HSE06+D3 gives Zn3Ga3Te2SeI3 (P31m) (on the lattice of Hg3Ga3Te2SeI3) a calculated lowest direct bandgap of 1.884 eV.
HSE06 gives InScAlN3 (P2/m, no. 10) a crystallographic density Dx of 5.886 g/cc, an average nearest-neighbor distance ⟨dNN⟩ of 2.161 Å, a unit-cell parameter a of 5.411 Å, a b-axis lattice constant of 3.121 Å, a lattice constant c of 7.644 Å and a β (conventional cell) of 90.02 deg.